First-principles data

Formula; Case; Theory; Remark; Distance from the Si atom to its nearest neighbour, Y (charge -3) [Å]; Displacement of the Si atom from the lattice site (charge -3) [Å]; Distance from the Si atom to its nearest neighbour, Y (charge -4) [Å]; Displacement of the Si atom from the lattice site (charge -4) [Å]; Distance from the Si atom to its nearest neighbour, Y (charge -5) [Å]; Displacement of the Si atom from the lattice site (charge -5) [Å]
orthorhombic YF3; point defect Si_F, Wyckoff position 4c, coordinated by 3 Y and 8 F at 2.63 Å on average; hybrid DFT (HSE06); this charge state isn't settled; 2.60; 1.15; 2.73; 1.36; 2.67; 1.26